First-principles data

## Co3Si (Fm-3m)
HSE06 results
remark: doubtful: the cells may be in different spin or electronic states, so their differences needn't come from the stated change
electronic density of states near the Fermi level (within about 0.4 eV): 0.360 states/eV per atom
spin polarization around the Fermi energy: -33.48 %
maximum spin magnetic moment on a single atom: 1.971 μB

## Cu3Sb (Pm-3m)
PBEsol results
electronic density of states near the Fermi level (within about 0.4 eV): 0.290 states/eV per atom

## MgScPtCu (F-43m), neutral platinum vacancy defect, 32-atom host supercell
PBEsol results
electronic density of states near the Fermi level (within about 0.4 eV): 0.582 states/eV per atom

## Zr4GaSi (I422), neutral Zr vacancy, 24-atom cell
r2SCAN+D3(BJ) results
electronic density of states near the Fermi level (within about 0.4 eV): 0.856 states/eV per atom

## W2TiMoTe8 (P-6m2), neutral tellurium self-interstitial, 36-atom host supercell
r2SCAN-L results
remark: doubtful: the cells may differ in a second way, such as a distortion that only some of them made, so their differences needn't come from the stated change
electronic density of states near the Fermi level (within about 0.4 eV): 0.246 states/eV per atom

## Sc4InC2S (P-6m2)
vdW-DF-C09 results
electronic density of states near the Fermi level (within about 0.4 eV): 0.358 states/eV per atom

## RhPdBi4 (P4/mmm)
PBEsol results
electronic density of states near the Fermi level (within about 0.4 eV): 0.459 states/eV per atom

## Ni3AgCu2Sn2 (P-4m2)
r2SCAN+rVV10 results
electronic density of states near the Fermi level (within about 0.4 eV): 0.490 states/eV per atom

## Sc2BiTe (R-3m)
MN15-L results
electronic density of states near the Fermi level (within about 0.4 eV): 0.512 states/eV per atom

## ZrIrPt2 (P4/mmm)
r2SCAN+rVV10 results
electronic density of states near the Fermi level (within about 0.4 eV): 0.511 states/eV per atom

## SnSi3CGe3 (Pmm2), substitutional boron on the carbon site, site fraction 1/4
SOGGA results
electronic density of states near the Fermi level (within about 0.4 eV): 0.137 states/eV per atom

## V6RhCo (Pm-3), substitutional iridium on the cobalt site, site fraction 1/4
r2SCAN+rVV10 results
electronic density of states near the Fermi level (within about 0.4 eV): 0.887 states/eV per atom

## Zr3CoGe2 (Pnma)
LDA results
electronic density of states near the Fermi level (within about 0.4 eV): 0.742 states/eV per atom

## kotulskite (palladium monotelluride), substitutional bismuth on the tellurium site, site fraction 1/16
HSE06 results
electronic density of states near the Fermi level (within about 0.4 eV): 0.387 states/eV per atom

## Sc2AuAl3 (R-3m)
r2SCAN results
electronic density of states near the Fermi level (within about 0.4 eV): 0.662 states/eV per atom

## Zr6AuSn (Pm-3), substitutional cadmium on the tin site, site fraction 1/4
r2SCAN+D3(BJ) results
electronic density of states near the Fermi level (within about 0.4 eV): 0.819 states/eV per atom

## Ta3VIr2Co4 (Amm2)
LDA results
electronic density of states near the Fermi level (within about 0.4 eV): 0.899 states/eV per atom

## Ni5Pt3Sn8 (C2/m)
r2SCAN results
electronic density of states near the Fermi level (within about 0.4 eV): 0.401 states/eV per atom
ΔE_mix vs. P63/mmc PtSn and P63/mmc NiSn: -4.802 meV atom⁻¹

## Nb2Mn3Al (P63/mmc)
HSE06 results
electronic density of states near the Fermi level (within about 0.4 eV): 0.574 states/eV per atom
spin polarization around the Fermi energy: -17.12 %
maximum spin magnetic moment on a single atom: 2.835 μB

## Mo2V2S5Te3 (Cm)
r2SCAN+D3(BJ) results
electronic density of states near the Fermi level (within about 0.4 eV): 0.486 states/eV per atom

## Sc4As3Te (P63/mmc), substitutional bismuth on the arsenic site (site 1 of 2), 16.7% Bi doping
optPBE-vdW results
electronic density of states near the Fermi level (within about 0.4 eV): 0.397 states/eV per atom

## Co3CuAl4 (P4/mmm), Ga substituting for Al (13-fold site), 1 in 16
PBEsol results
electronic density of states near the Fermi level (within about 0.4 eV): 0.425 states/eV per atom

## Ba2CuN2 (I4/mmm), Sr substituting for Ba, 1 in 10
PBEsol results
electronic density of states near the Fermi level (within about 0.4 eV): 0.562 states/eV per atom

## LiSr2RuO6 (Fm-3m)
LAK results
electronic density of states near the Fermi level (within about 0.4 eV): 0.497 states/eV per atom